crystal	symmetry	system	functional	remark	substitution energy [eV]
ordered Sn₀.₁₂₅Si₀.₈₇₅	Pmm2	phosphorus replacing silicon (PSi) (site 4 of 7), 1 in 28	mBEEF	doubtful: it includes the strain energy of another functional's geometry	0.52
monoclinic gallium sesquisulfide	-	lead replacing gallium (PbGa) (site 2 of 2), 1 in 12	LDA	doubtful: it includes the strain energy of another functional's geometry	2.27
CdZnS2	I-4m2	Te substituting for S (next to 2 Cd and 2 Zn), 1 in 16	HSE06	-	0.92
SrAsH	P2₁/m	silicon replacing arsenic (SiAs), 1 in 16	HSE06	doubtful: it includes the strain energy of another functional's geometry	2.45